Simulation summary

At the ωB97M-V//ωB97X-D3(BJ) level, the gas-phase dissociative electron attachment e⁻ + Ir(MeCp)(cod) → Ir(cod) + MeCp⁻ (cod: 1,5-cyclooctadiene) (remark: not checked against measurements) shows a 0 K thermochemical limit for the reaction of 3.45 eV. According to CCSD(T)//ωB97X-D3(BJ), the gas-phase dissociative ionization e⁻ + SnH2(NH2) → SnH2 + NH2⁺ + 2 e⁻ (remark: not checked against measurements) has a 0 K thermochemical limit for the reaction of 13.18 eV.